Calculated properties

## Sr4AgCuO8 (#12), under biaxial strain of -4.5% in the (001) plane
vdW-DF-C09 results
remark: doubtful
DOS within ~0.4 eV of E_F: 0.323 states/eV per atom